Computed values

Within rev-vdW-DF2//r²SCAN+rVV10, amorphous HfO2 with 6.7 OH per nm², after adsorbing 1.7 HCl per nm² (1.20 nm² cell) (remark: one patch of a glass that a learned potential made) is found to have a shift of the vacuum level from the unmodified surface (against the potential deep in the slab) of 0.50 eV.
initially clean Si(111)-(2×2) adatom–rest-atom surface after adsorption of 15.6 H atoms per nm² (A = 1.53 nm² per surface cell) was studied in rev-vdW-DF2//r²SCAN+rVV10 (remark: a rebuilt layer, which a real surface needn't reach; r2SCAN+rVV10 missed its lab check on level shifts), where its shift of the vacuum level from the unmodified surface (against the potential deep in the slab) equals -0.14 eV.
Within r²SCAN+rVV10, monolayer MoS<sub>2</sub> + 5.7 F/nm² adsorbed (A = 1.40 nm² per surface cell) (remark: a rebuilt layer, which a real surface needn't reach; its electronic state is in doubt) is found to have a shift of the vacuum level from the unmodified surface (against the potential deep in the slab) of 0.59 eV.
the initially clean wurtzite ZnO(10-10) surface after adsorption of 8.9 HF molecules per nm² (A = 1.34 nm² per surface cell) was studied in HSE06//r²SCAN+rVV10 (remark: a rebuilt layer, which a real surface needn't reach), where its shift of the vacuum level from the unmodified surface (against the potential deep in the slab) equals 0.74 eV.